First-principles data

Al2TeSe4 (space group I4/m), -1% biaxial strain in the (001) plane / LDA / average volume per atom: 23.7 A^3/atom
WMoSi2C4 (space group P3m1, trigonal) / LDA / D(E) averaged from about 0.2 eV below to about 0.2 eV above EF: 0.391 states/eV per atom
Mn6Se4TeS (space group Cm) / r²SCAN / ΔEf: -0.85 eV per atom
Ni6SiGa (space group P4/mmm, tetragonal) / HISS / calculated bandgap: 0.00 eV